Computed values

Compound & Symmetry & Method & ΔH$_{f}$ [eV/atom] \\
\hline
hexagonal ordered VSe$_{1.5}$S$_{0.5}$ & #187 & r2SCAN+rVV10 & -0.9 \\